When HfMoO₅ (space group Pm) is calculated with GGA-PBE, the directionally averaged hole effective mass (harmonic mean) is 2.066 m0.